Computed values

KAuS (C2/m); r2SCAN+rVV10; D_calc: 5.11 g/cm^3; formation energy ΔEcp relative to the most competing phases: 30 meV atom⁻¹; cohesive energy: 3.42 eV atom⁻¹
Sc3Os3Ge2B (P-6), (21-31) surface; r2SCAN; surface formation energy: 2.05 J/m²
V2C (Pbcn); r2SCAN; phonon-limited resistivity at room temperature along the most conductive direction (r2SCAN, with any spin-orbit correction): 41.19 uOhm cm
CsPt9CuSiAs2 (Amm2); PBEsol; line resistivity at 8 nm linewidth and 300 K (square cross-section): 37.4 uOhm cm
NiAlSi(311) (Cmce), spin-restricted; r2SCAN; surface formation energy: 1.57 J/m²
pyrochlore KTaO3; DD-r2SCANH with spin-orbit coupling; energy by which the lowest direct gap exceeds the band gap with the DD-r2SCANH functional: 0.20 eV
Cu9Zn2Si2 (I-43m); r2SCAN; ratio of the two largest principal plasma energies (smaller/larger): 1; flat-surface absorptance averaged over the solar spectrum: 31 %; luminous transmittance in daylight (10 nm film): 24 %; negative of the ratio of the real to the imaginary part of the permittivity at 633 nm: 0.65; R at 633 nm: 68 %; absolute reflectance anisotropy between polarizations at 633 nm: 0 points
Th3As4 (P4/nmm); HSE06; formation energy: -1.44 eV atom⁻¹
TlPbF3 (R3m); HSE06 with spin-orbit coupling; minimum direct gap minus fundamental gap from HSE06 with spin-orbit coupling: 0.25 eV; HSE06 energy gap without minus with spin-orbit interaction: 0.22 eV
Ti6O (P-31c); r2SCAN; formation energy: -0.89 eV atom⁻¹
Ti3Co2Cu2Sb4 (P-4m2), temperature: 300, bands: hse06, carriers: electrons, doping: 19; r2SCAN's bands fitted to HSE06's (with spin-orbit coupling); HSE06+SOC band gap of the bands used: 0.54 eV
monoclinic AlNbO4 (C2/m); r2SCAN, quasi-harmonic to first order; αc (300 K, r²SCAN): 4.8 ×10⁻⁶ K⁻¹